The reaction O-TaCl4* + H2O → O-TaCl3(OH)* + HCl (co-reactant's ligand exchange; following O-H* + TaCl5 → O-TaCl4* + HCl; the grafted Ta is bonded to one O and one OH of the surface) on α-cristobalite SiO2(101) surface with a single-silanol density of 4.9 nm⁻² (1.63 nm² cell) was studied in rev-vdW-DF2//r2SCAN+rVV10 (remark: r2SCAN+rVV10 missed its lab check on barriers; a lower path may exist), where its activation barrier from the adsorbed state equals 0.91 eV, its ΔETS with reactants at infinite separation as reference equals -0.22 eV, its reverse barrier height with respect to the products in their adsorbed state equals 0.17 eV and its energetic span δE, max(Ej − Ei) with state j after state i, desorption included equals 1.14 eV.